First-principles data

CCSD(T) with a fixed core hole on r2SCAN+rVV10 geometries predicts that a C atom (bonded to H and 2 N) of gaseous imidazole (isolated-molecule calculation) has a ΔE_B(C 1s) relative to C bound to 4 H in CH4(g) of 1.16 eV.
PBEsol ΔSCF on r2SCAN+rVV10 geometries predicts that a C atom (bonded to 2 H, C and S) of intact adsorbed BuSH on bare TiO2 anatase (101) surface (adsorbate coverage of 0.86 per nm²) (remark: not checked against measurements) has a core-level C 1s binding-energy shift (relative to C bonded to 2 H, C and S in gaseous BuSH) of -0.46 eV.
r2SCAN ΔSCF on r2SCAN+rVV10 geometries gives a C atom (in CH2O; bonded to 2 H and O, and to Pt of the surface) of the adsorbed product of the step OMe* → H2C=O* + H* (earlier: OMe is adsorbed alone) on bare Pt(111) (coverage 0.94 per nm²) (remark: not checked against measurements; the program warned about the relaxation's electronic state; the product may have lower forms) a core-level C 1s binding-energy shift (relative to C bonded to 3 H and O in gaseous MeOH, after adding the adsorbate-free surface's work function) of -2.18 eV, an initial-state part of the C 1s shift (relative to C bonded to 3 H and O in gaseous MeOH, after adding the adsorbate-free surface's work function) of 1.91 eV and a final-state (screening) part of the C 1s shift (relative to C bonded to 3 H and O in gaseous MeOH, after adding the adsorbate-free surface's work function) of -4.09 eV.
RPBE ΔSCF on r2SCAN+rVV10 geometries predicts that a C atom (bonded to N and 2 C; one of 2 alike) of intact adsorbed benzotriazole on Mo(110), with half a layer of O in threefold hollows (2×1) (coverage 0.89 per nm²) (remark: not checked against measurements) has a core-level C 1s binding-energy shift (relative to C bonded to N and 2 C in gaseous benzotriazole, a mean over 2 such atoms, after adding the adsorbate-free surface's work function) of -0.85 eV.